Calculated properties

formula & symmetry & case & functional & remark & result \\
\hline
(11-20)-oriented hexagonal GePdTi surface & P-6m2, #187 & 8.5 Å slab & r2SCAN & - & density of states within about 0.2 eV of the Fermi level 0.689 states/eV per atom \\
(110)-oriented bcc Fe surface & - & 9.9 Å slab & PBEsol & - & density of states within about 0.2 eV of the Fermi level 1.145 states/eV per atom; spin polarisation near the Fermi level 22.03 %; largest spin moment on one atom 2.422 μB; magnetocrystalline anisotropy (positive for an easy axis) 0.098 meV/atom; magnetocrystalline anisotropy per area of the film (positive for an easy axis) 1.435 mJ/m²; orbital moment of the most magnetic element 0.046 μB \\
Ti2Mo2Ru & I4/mmm & - & PBEsol & - & density of states within about 0.2 eV of the Fermi level 0.481 states/eV per atom; shear modulus (Hill average) 110.7 GPa; Young's modulus (Hill average) 284.7 GPa; elastic constant C11 429.9 GPa; elastic constant C12 113.7 GPa; elastic constant C13 128.3 GPa \\
(110)-oriented orthorhombic MoN4W3 surface & Pmn21, #31 & 8.1 Å slab & PBEsol & - & density of states within about 0.2 eV of the Fermi level 0.684 states/eV per atom \\
Y4BiTe3 & I4/mmm & (100) surface, 9.2 Å film & HSE12s & doubtful & density of states within about 0.2 eV of the Fermi level 0.420 states/eV per atom \\
(101)-oriented tetragonal Ge2Hf3 surface & P4/mbm, #127 & 4.9 Å slab & PBEsol & - & density of states within about 0.2 eV of the Fermi level 0.853 states/eV per atom \\
Fe2NiPd3 & - & film, in (100) orientation,, approximately 12 Å in thickness, {112}-oriented in the parent tetragonal frame, cobalt in place of the outermost iron & HSE06 & - & density of states within about 0.2 eV of the Fermi level 0.277 states/eV per atom; spin polarisation near the Fermi level -42.91 %; largest spin moment on one atom 3.577 μB \\
RuIr5 & Cmmm & - & r2SCAN & - & density of states within about 0.2 eV of the Fermi level 0.833 states/eV per atom \\
(100)-oriented monoclinic In3Mg8 surface & C2/m, #12 & 4.8 Å slab & r2SCAN & doubtful & density of states within about 0.2 eV of the Fermi level 0.431 states/eV per atom \\
(001)-oriented monoclinic Cu6GeZn5 surface & P2/m, #10 & 19.1 Å slab & HSE06 & - & density of states within about 0.2 eV of the Fermi level 0.233 states/eV per atom \\
(001)-oriented monoclinic Ag2GaZn8 surface & C2/m, #12 & 19.0 Å slab & HISS & - & density of states within about 0.2 eV of the Fermi level 0.224 states/eV per atom \\
(001)-oriented orthorhombic HfN2Zr surface & Pmmn, #59 & 16.3 Å slab & HSE06 & - & density of states within about 0.2 eV of the Fermi level 0.253 states/eV per atom \\
CrP & I41md & - & PBEsol & - & density of states within about 0.2 eV of the Fermi level 0.963 states/eV per atom; mean Fermi velocity 2.294 10⁵ m/s \\
Pb3Yb & - & film, in (111) orientation,, thickness of about 8 Å, with substitution of the outermost Pb by Sn & HSE06 & - & density of states within about 0.2 eV of the Fermi level 0.488 states/eV per atom \\
Mg2Ni3As & P63/mmc & (10-10) surface, 8.6 Å film & HSEsol & - & density of states within about 0.2 eV of the Fermi level 0.300 states/eV per atom \\
(010)-oriented monoclinic CuP4 surface & P21/c, #14 & 9.7 Å slab & r2SCAN & doubtful & density of states within about 0.2 eV of the Fermi level 0.331 states/eV per atom \\
orthorhombic AlNi3 & Pmmn, #59 & - & r2SCAN & - & density of states within about 0.2 eV of the Fermi level 1.210 states/eV per atom \\
IrInO4 & P21/c & (001) surface, 10.5 Å film & r2SCAN & - & density of states within about 0.2 eV of the Fermi level 0.394 states/eV per atom \\
(311)-oriented Cu3Au-type MnNi3 surface & - & 5.3 Å slab & HSE06 & - & density of states within about 0.2 eV of the Fermi level 0.276 states/eV per atom; spin polarisation near the Fermi level -22.03 %; largest spin moment on one atom 4.202 μB \\
(100)-oriented tetragonal CuIn5 surface & I4/mcm, #140 & 10.4 Å slab & GAM & - & density of states within about 0.2 eV of the Fermi level 0.440 states/eV per atom \\
cubic CoGaNiTi & F-43m, #216 & - & r2SCAN & - & density of states within about 0.2 eV of the Fermi level 0.255 states/eV per atom; mean Fermi velocity 3.808 10⁵ m/s; spin polarisation near the Fermi level 55.52 %; largest spin moment on one atom 1.384 μB \\
MoTa3 & - & film, in (100) orientation,, approximately 9 Å thick, {110} in cubic notation & HSE06 & - & density of states within about 0.2 eV of the Fermi level 0.708 states/eV per atom \\
monoclinic RhSi2Y2 & C2/m, #12 & - & PBEsol & - & density of states within about 0.2 eV of the Fermi level 0.681 states/eV per atom \\
(110)-oriented CsCl-type LaTl surface & - & 8.3 Å slab & r²SCAN+SOC & - & density of states within about 0.2 eV of the Fermi level 1.330 states/eV per atom \\
CuInSn & P4/nmm & (100) surface, 6.7 Å film & PBEsol & doubtful & density of states within about 0.2 eV of the Fermi level 0.553 states/eV per atom \\
La3CSb & P63/mmc & (10-10) surface, 12.1 Å film & PBEsol & - & density of states within about 0.2 eV of the Fermi level 1.060 states/eV per atom \\
(100)-oriented monoclinic Ag2Pd3Pt surface & P21/m, #11 & 7.9 Å slab & HSE06 & - & density of states within about 0.2 eV of the Fermi level 0.499 states/eV per atom \\
(10-10)-oriented hexagonal Ag3Sn surface & P63/mmc, #194 & 10.3 Å slab & v2-sregTM & doubtful & density of states within about 0.2 eV of the Fermi level 0.410 states/eV per atom \\
La2AgIn3 & P3m1 & (11-20) surface, 7.3 Å film & HSE06 & - & density of states within about 0.2 eV of the Fermi level 0.695 states/eV per atom \\
(110)-oriented tetragonal Cu3ScY2 surface & P4/mmm, #123 & 9.5 Å slab & PBEsol & - & density of states within about 0.2 eV of the Fermi level 0.880 states/eV per atom \\
(001)-oriented tetragonal PPd4 surface & I41/a, #88 & 5.6 Å slab & PBEsol & - & density of states within about 0.2 eV of the Fermi level 0.636 states/eV per atom \\
SrMgAg5 & I-4m2 & - & MS-B86bl & - & density of states within about 0.2 eV of the Fermi level 0.383 states/eV per atom \\